PBEsol run on Ba₄AuGa intermetallic (space group P4/mmm) finished: density of states within about 0.4 eV of the Fermi energy = 0.964 states/eV per atom
DD-RSH-CAM run on potassium scandium chloride K₃ScCl₆ (space group R-3), point defect Sc(K)⁰ (site 1 of 2), 30-site supercell finished: calculated widest DOS gap near the Fermi level EF = 4.349 eV, calculated energy separation between the highest filled and lowest empty states = 1.975 eV, total spin moment per cell = 2 μ_B, maximum local spin moment = 0.693 μ_B
HSE06 run on scandium indium sulfide Sc₂InS (space group R-3m) (remark: doubtful: it includes the strain energy of another functional's geometry) finished: enthalpy of formation = -1.3 eV/atom
HSE06 run on Zr2IrPt3Si4 (space group P-4m2), neutral Ir-on-Zr antisite, 40-atom cell, from the pure elements (remark: doubtful: it includes the strain energy of another functional's geometry) finished: E_form = 4.5 eV
r2SCAN run on Ga4PAs3 (space group Cm), neutral As-on-Ga antisite (site 1 of 8), 32-atom cell finished: calculated energy separation between the highest filled and lowest empty states = 0.000 eV
r²SCAN-L run on hafnium cobalt germanide HfCoGe (space group P4/nmm), point defect V(Ge)⁰, 24-site supercell finished: density of states within about 0.4 eV of the Fermi energy = 0.670 states/eV per atom
HISS run on Al₃AsInSb₃ (space group Amm2), point defect As(In)⁰, 32-site supercell finished: calculated widest DOS gap near the Fermi level EF = 0.864 eV, calculated energy separation between the highest filled and lowest empty states = 0.864 eV
PBEsol run on CHfNTi (space group P4mm) finished: density of states within about 0.4 eV of the Fermi energy = 0.288 states/eV per atom
HSE12 run on simple cubic polonium(311) slab, 8.0 Å slab finished: density of states within about 0.2 eV of the Fermi energy = 0.241 states/eV per atom
r2SCAN run on S₂Sc₅Se₂Si (space group C2/m) finished: bulk modulus = 90 GPa
HSE06 run on sodium yttrium silver selenide NaY₂AgSe₄ (space group P2/m), point defect Ag(Se)⁰ (next to 1 Ag, 2 Na and 3 Y), 32-site supercell (remark: doubtful) finished: total spin moment per cell = 0.000 μ_B, maximum local spin moment = 0.000 μ_B
HSE06 run on PbSn2ZnS4 (space group Cm), neutral Sn vacancy (3-fold site), 32-atom cell finished: average outward movement of the atoms coordinating the defect site = 0.320 Å, maximum host-atom displacement Δr_max = 0.574 Å
HISS run on La₃Y₂Sn₃ intermetallic (space group P6₃/mcm) finished: density of states within about 0.4 eV of the Fermi energy = 0.640 states/eV per atom
PBEsol run on strontium platinum antimonide SrPt₅Sb (space group P-1), point defect Pt(Sb)⁰, 42-site supercell finished: density of states within about 0.4 eV of the Fermi energy = 0.735 states/eV per atom
SCAN+rVV10 run on MgPb2SSe2 (space group P3m1), (11-20) surface, 10.2 Å film finished: electron affinity = 3.5 eV
HSE06@PBE run on antifluorite lithium sulfide(110) slab, 12.0 Å slab finished: VBM depth below vacuum = 6.1 eV
HSE12s run on Cd₃Se₄Te₄Zn₅ (space group R3m), point defect Br(Se) (site 2 of 4), 25% Br substitution finished: calculated energy separation between the highest filled and lowest empty states = 0.000 eV
r2SCAN run on rock salt zirconium nitride, point defect Re(Zr), 1 in every 16 substituted finished: cell parameter a = 4.567 Å, average of the 6 shortest interatomic distances from the doping site = 2.282 Å, volume change per atom = -1.259 %
r2SCAN run on scandium tantalum niobium carbide Sc₃Ta₂NbC₆ (space group C2/m), (010) face, 14.3 Å slab finished: E_vac − EF = 3.8 eV
PBEsol run on rhombohedral bismuth ferrite, point defect Sr(Bi), 1 in every 8 substituted (remark: doubtful: the cell isn't fully relaxed) finished: total spin moment per cell = 3 μ_B, maximum local spin moment = 3.494 μ_B
HSE06 run on MgAl2B6 (space group P6/mmm) (remark: doubtful: it includes the strain energy of another functional's geometry) finished: enthalpy of formation = -0.1 eV/atom
HISS run on HfTiPd₄Al₂ intermetallic (space group P-6m2), (11-20) face, 6.3 Å slab finished: density of states within about 0.2 eV of the Fermi energy = 0.578 states/eV per atom
SOGGA11 run on PS₂Zr₂ (space group R-3m), point defect Cl(S), 1 in every 14 substituted finished: density of states within about 0.4 eV of the Fermi energy = 0.334 states/eV per atom
r²SCAN+D3(BJ)-ATM run on Pt₂Se₃Te₃Ti (space group P3m1), point defect P(Te) (site 1 of 3), 1 in every 12 substituted finished: ΔE_sub = 0.6 eV
HSE06 run on Br₂Cs₃ORb (space group Immm) finished: calculated electronic band gap = 1.7 eV
HSE06 run on NbNiCuAl intermetallic (space group F-43m), (110) face, 10.6 Å slab finished: E_vac − EF = 4.6 eV
HSEsol run on scandium sulfide Sc₂S (space group P6₃/mmc), (10-10) face, 14.8 Å slab finished: E_vac − EF = 2.8 eV
r2SCAN run on HfFePdAl (space group I-4m2), Cd substituting for Al, 1 in 8 finished: ΔE_sub = 1.4 eV
PBEsol+DMFT run on hafnium niobium vanadium nitride HfNb₂VN₄ (space group P3m1), (11-20) face, 4.4 Å slab finished: largest long-lived d-shell local moment in the paramagnetic state = 0.418 μ_B, highest instantaneous on-site magnetic moment of the d electrons = 1.782 μ_B, m*/m_band = 1.156
r²SCAN+rVV10 run on francium gold chloride Fr₄AuCl₃ (space group Cmmm), point defect V(Au)⁰, 32-atom host supercell, chemical potentials taken from the elemental phases (remark: doubtful: it includes the strain energy of another functional's geometry) finished: E_form = 0.5 eV
HSE12s run on hafnium zirconium vanadium nitride HfZr₃VN₅ (space group I4mm), (110) face, 6.7 Å slab (remark: not the ground state) finished: magnetization M = 0.2 μB per atom
r2SCAN run on Ni2CuAl3 (space group P4/mmm), (110) surface, 8.2 Å film (remark: doubtful) finished: density of states within about 0.2 eV of the Fermi energy = 0.374 states/eV per atom